| formula | symmetry | method | net spin moment [Bohr magnetons per atom] |
|---|---|---|---|
| CrEu<sub>2</sub>O<sub>4</sub> | I4/mmm | r²SCAN+rVV10 | 0.0 |
| Cl<sub>4</sub>Li<sub>2</sub>Mn | R3m | r²SCAN+U+rVV10 | 0.0 |